Simulation summary

According to optB86b-vdW, TaN (P6₃/mmc) has a lowest optical phonon frequency at Γ (imaginary shown as negative) of 118.3 cm⁻¹. According to PBE, HfSiO₄ (F4̄3m) has a lowest optical phonon frequency at Γ (imaginary shown as negative) of 52.21 cm⁻¹, a mean electronic dielectric constant ε∞ of 2.233, a zero-frequency electronic refractive index (directional average) of 1.494 and an optical birefringence (extraordinary minus ordinary) of 0.000. Experimentally, HfSiO4 (phase not stated) has an electronic permittivity of 3.8. According to GFN1-xTB (tight binding), Si (C2/m) has a lowest optical phonon frequency at Γ (imaginary shown as negative) of 88.74 cm⁻¹. According to SevenNet-0 (machine-learned potential), ZrSiO₄ (F4̄3m) ((110) in-plane biaxial strain of -1%) has a lowest optical phonon frequency at Γ (imaginary shown as negative) of -25.22 cm⁻¹. According to MACE-MPA-0 (machine-learned potential), Fe₇Mo (Im3̄m) has a lowest optical phonon frequency at Γ (imaginary shown as negative) of 152.1 cm⁻¹. According to LDA, WRh (P6̄m2) has a lowest optical phonon frequency at Γ (imaginary shown as negative) of 145.7 cm⁻¹. According to PBEsol, Zr₂CN (P4/mmm) ((100) in-plane biaxial strain of -1.5%) has a lowest optical phonon frequency at Γ (imaginary shown as negative) of 220.4 cm⁻¹. According to PET-MAD-S 1.6 (machine-learned potential), CuGaPCl (R3m) (+3% [0001] uniaxial strain) has a lowest optical phonon frequency at Γ (imaginary shown as negative) of 42.87 cm⁻¹. At the PET-MAD-S 1.6 (machine-learned potential) level, BaAlGeH (P3m1) (at the lattice parameters of SrAlGeH) shows a lowest optical phonon frequency at Γ (imaginary shown as negative) of 134.2 cm⁻¹. At the r2SCAN level, RbMg₂AsSe (I4̄m2) ((001) in-plane biaxial strain of -1.5%) shows a lowest optical phonon frequency at Γ (imaginary shown as negative) of 28.45 cm⁻¹. According to PBEsol, ReO3-type WO₃ ((110) in-plane biaxial strain of +1.5%) has a lowest optical phonon frequency at Γ (imaginary shown as negative) of -364.2 cm⁻¹. According to GFN1-xTB (tight binding), B₄N₃P (Pmm2) has a lowest optical phonon frequency at Γ (imaginary shown as negative) of -309.9 cm⁻¹. At the MACE-MPA-0 (machine-learned potential) level, BaEuAl₈ (Cmmm) shows a lowest optical phonon frequency at Γ (imaginary shown as negative) of 68.57 cm⁻¹. According to rev-vdW-DF2, 1T-PtSe₂ (P3̄m1) (+2% [0001] uniaxial strain) has a lowest optical phonon frequency at Γ (imaginary shown as negative) of 164.0 cm⁻¹. According to PBEsol, IrO₂ (P4₂/mnm) (-3% [110] uniaxial strain) has a lowest optical phonon frequency at Γ (imaginary shown as negative) of 164.0 cm⁻¹. According to PET-OMAD-S (machine-learned potential), ordered MgS₀.₅Te₀.₅ (P3m1) (under biaxial strain of +2.4% in the (112̄0) plane, other dimensions fixed) has a lowest optical phonon frequency at Γ (imaginary shown as negative) of 57.79 cm⁻¹.